PW91 predicts that a (100) film of WP (about 9 Å thick, with C for the outermost P) has a DOS near EF (about ±0.2 eV) of 0.618 states/eV per atom.